Crystal & Space group & Theory & Remark & Result \\
\hline
rhombohedral Sc$_{4}$AgAuGa$_{2}$ & R$\bar{3}$m & r2SCAN meta-GGA & - & volume 19.3 A^3/atom \\
rhombohedral V$_{3}$FeRu$_{4}$ & R$\bar{3}$m & r2SCAN meta-GGA & - & ρλ along the worst axis 15.4 ×10⁻¹⁶ Ω m²; transport spin polarisation -76 % \\
CaMg7 & P-6m2 & r2SCAN meta-GGA & - & bare intraband plasma frequency ħω_p 5.01 eV; minimum unscreened plasma energy over polarizations 4.42 eV; lowest plasmon energy 10.51 eV; plasmonic FOM (−Re ε/Im ε) at 633 nm 3.3; absorptance averaged over the solar spectrum in the opaque limit 12 %; fraction of daylight transmitted by a 10-nm-thick film 35 % \\
Ni2AlO4 & Imma & HSE06 hybrid DFT & - & theoretical bandgap 0.44 eV \\
Ti3ZnC2 & P63/mmc & r2SCAN meta-GGA & - & N_3d(E$_{F}$) of Ti in states/(eV·Ti atom) 0.51; N_3d(E$_{F}$) of Zn in states/(eV·Zn atom) 0.012; N_2p(E$_{F}$) of C in states/(eV·C atom) 0.054 \\
monoclinic CsRb$_{2}$Cu$_{2}$Cl$_{6}$ & C2/m & r2SCAN+rVV10 & - & site-resolved magnetic moment (Cu) 0.34 μ_B \\
orthorhombic Sr$_{8}$Au$_{3}$In$_{4}$N$_{5}$ & Immm & r2SCAN meta-GGA & - & reflectance at 450 nm 43 %; reflectance at 550 nm 40 %; reflectance at 633 nm 44 %; reflectance at 650 nm 45 % \\
monoclinic Na$_{3}$LiZnRuO$_{6}$ & C2 & r2SCAN meta-GGA & - & heat of formation -1.58 eV per atom \\
monoclinic Pt(SO$_{4}$)$_{2}$ & P2$_{1}$/c & r2SCAN+rVV10 & - & volume 13.0 A^3/atom \\
tetragonal MoZn$_{2}$Al & P4/mmm & r2SCAN meta-GGA & - & NN Mo–Al separation 2.66 Å; Zn–Zn nearest-neighbor distance 2.66 Å \\
Heusler Ni$_{2}$MnSn & - & r2SCAN meta-GGA & - & wavelength of the dip in reflectivity 480 nm; R at the reflectance dip 34 % \\
monoclinic Rb$_{2}$CdThSe$_{4}$ & P2/m & r2SCAN+rVV10 & - & effective mass of electrons 0.49 mₑ \\
triclinic HgC$_{12}$N$_{6}$H$_{8}$Cl$_{2}$ & P$\bar{1}$ & r2SCAN+rVV10 & - & theoretical direct band gap 1.35 eV; theoretical E$_{gap}$ with SO coupling 1.33 eV \\
monoclinic CaMnO$_{2}$Cl & C2/m & r2SCAN+U & - & ΔE to next VB (same spin) 0.50 eV \\
Mg2Be3(PO4)3(OH)·6H2O & P63 & r2SCAN meta-GGA & - & energy above the convex hull 0.0 meV atom⁻¹; cohesive energy of the solid 4.70 eV per atom; ρ 2.34 g/cm³ \\
orthorhombic CrRhP & Pnma & r2SCAN meta-GGA & - & heat of formation -0.69 eV per atom \\
ScZnSb2 & Cm & r2SCAN meta-GGA & - & spectral width of the hyperbolic regime 0.00 eV; absorptive part ε$_{2}$ of the interband dielectric function averaged from 800 to 2500 nm 31 \\
monoclinic BaRhIn & P2$_{1}$/c & r2SCAN meta-GGA & - & NN Rh–In separation 2.59 Å; NN Ba–Rh separation 3.08 Å \\
monoclinic La$_{4}$FeOS$_{6}$ & Cm & r2SCAN meta-GGA & - & G 23.5 GPa; modulus of elasticity in tension 63.5 GPa; Poisson's ratio σ 0.35; ρ 4.98 g/cm³; bulk modulus −V(∂P/∂V) 69.3 GPa; universal elastic anisotropy index 0.50 \\
Sc3RhPd2Sn3 & P-62m & r2SCAN meta-GGA & - & ⟨q$_{Bader}$⟩(Sc) 1.58 e; ⟨q$_{Bader}$⟩(Rh) -1.23 e; ⟨q$_{Bader}$⟩(Pd) -1.44 e; ⟨q$_{Bader}$⟩(Sn) -0.22 e \\
monoclinic Rb$_{2}$UIBr$_{5}$ & Cm & r2SCAN+U & - & heat of formation -1.78 eV per atom \\
C6H11BrO2 & P21/c & r2SCAN+rVV10 & - & energy above the convex hull 99 meV atom⁻¹; cohesive energy of the solid 4.33 eV per atom; ρ 1.78 g/cm³ \\
ThPa2O6 & P-3m1 & r2SCAN meta-GGA & - & wavelength of the dip in reflectivity 560 nm; R at the reflectance dip 5 % \\
ErMo(CN)8·4H2O & P4/nmm, tetragonal & r2SCAN+rVV10 & 4f levels left out; 4f moments left out & slope of E$_{g}$ versus pressure -42.5 meV/GPa; theoretical band gap volume deformation potential 1.58 eV; theoretical a$_{V}$ (lowest direct gap) 1.27 eV; log-log slope of magnetic moment versus volume 0.18; bulk modulus −V(∂P/∂V) 37.1 GPa \\
BaSr2MnSe4 & Cmcm & r2SCAN+rVV10 & - & magnetization M 0.00 μB/atom \\
cubic AuCdSb & F$\bar{4}$3m & r2SCAN meta-GGA & - & plasma frequency ω$_{p}$ 4.77 eV; rms Fermi velocity ⟨v_F²⟩^(1/2) 9.28 ×10⁵ m/s; product of electrical resistivity ρ and carrier mean free path λ 20.5 ×10⁻¹⁶ Ω m² \\
hexagonal Sc$_{10}$Ga$_{3}$Te$_{3}$ & P$\bar{6}$2m & r2SCAN meta-GGA & - & compression modulus 79 GPa \\
Ba5Ga2Sn & I4/mcm & r2SCAN meta-GGA & - & net spin moment with SOC 1.52 μB per formula unit \\
rhombohedral CuGeAsTe & R3m & r2SCAN+rVV10 & - & elastic stiffness constant C$_{11}$ 89.9 GPa; elastic stiffness constant C$_{12}$ 62.5 GPa; elastic stiffness constant C$_{13}$ 41.8 GPa; elastic stiffness constant C$_{33}$ 120 GPa; elastic stiffness constant C$_{44}$ 27.8 GPa; elastic stiffness constant C$_{14}$ -6.3 GPa \\
CrZrSbO6 & P42nm & r2SCAN+U & - & effective mass of electrons 2.20 mₑ \\
tetragonal Sr$_{2}$Pt$_{4}$As$_{3}$ & I$\bar{4}$m2 & r2SCAN meta-GGA & - & wavelength of the dip in reflectivity 480 nm; R at the reflectance dip 38 % \\
tetragonal Ca$_{4}$Mg$_{3}$Al & P4/mmm & r2SCAN meta-GGA & - & volume 29.7 A^3/atom \\